At the r2SCAN level, a (111) slab of monoclinic Zr₈N₇ (C2/m) shows a surface energy γ of 2.0 J/m2.
According to r2SCAN+D4, orthorhombic ordered SbTe₀.₅S₂.₅ (Cmcm) has a sliding energy barrier of 6.65 meV Å⁻² and an interlayer sliding barrier (at the harder gap if there are two) of 6.65 meV Å⁻².
At the RPBE level, the (110) surface of tetragonal InTe (I4/mcm) (remark: may be polar) shows a surface energy γ of 0.2 J/m2.
At the vdW-DF3-opt2 level, rhombohedral HgAl₂S₂ (R3̄m) shows a D_calc of 4.38 g/cm3 and a decomposition energy ΔE_d (compound minus competing phases) of 51 meV per atom.
At the r2SCAN level, tetragonal Ta₈Sn (I4/mmm) shows a D_calc of 15.68 g/cm3, a decomposition energy ΔE_d (compound minus competing phases) of 60 meV per atom, a cohesive energy of 7.45 eV per atom and a DOS at E_F of 0.96 per eV per atom.
According to DD-RSH-CAM with spin-orbit coupling, tetragonal Ag₂MgSiSe₄ (I4̄2m) has a computed band-gap energy of 2.3 eV.
At the r2SCAN+rVV10 level, alpha-strontium cyanamide shows a bulk modulus B of 58 GPa.
According to r2SCAN, a (110) slab of cubic Y₁₂Co₆Ag (Im3̄) (remark: on (110), C next to Y, H to Co and Y) has an energy barrier for CH₄ dissociation from the molecularly adsorbed state (r²SCAN) of 0.68 eV, an energy barrier for dissociating gaseous CH₄ on the surface (r²SCAN) of 0.453 eV, a dissociative chemisorption energy of CH₄ with fragments on neighbouring sites at the r²SCAN level of -0.72 eV and a transition-state energy E_TS for dissociative adsorption of CH₄ (r²SCAN) of 0.45 eV.
According to r2SCAN, La2C2F (C2/c) has a D_calc of 5.54 g/cm3, a decomposition energy ΔE_d (compound minus competing phases) of 3 meV per atom, a cohesive energy of 6.25 eV per atom and a DOS at E_F of 0.23 per eV per atom.
At the derived from r2SCAN, and from the RPA on the lowest face (on RPBE's orbitals, with r2SCAN's relaxation) level, tetragonal LuBi₂O₄I (P4/mmm) shows a Griffith fracture toughness K_Ic from the RPA surface energy of 0.292 MPa √m.
At the HSE06 level, triclinic Ag₁₆Cd₈PtSi₇O₃₂ (P1) shows a computed band-gap energy of 1.4 eV.
At the r2SCAN level, orthorhombic MnFe₁₄Rh (Cmmm) shows a mean E_vac for a set of vacancies of 1.72 eV.
At the r2SCAN level, cubic GdNi₇O₁₂ (Im3̄) (remark: the magnetic order is undecided) shows a magnetic moment per atom of 0.0 Bohr magnetons per atom.
At the r2SCAN level, a (011) slab of B19 MoRh shows an electron work function of 4.5 eV.
At the a learned potential (on structures that it relaxed and DFT didn't) level, Mn2SiO4 (Pnma) (ion: Cu, by: interstitial, directions: 1) shows a MLIP migration barrier of interstitial Cu along the lowest-energy path of 0.935 eV.
According to r2SCAN+rVV10, orthorhombic Tl₂Cu₂SnTe₄ (Fmm2) has a magnetic moment per atom of 0.0 Bohr magnetons per atom.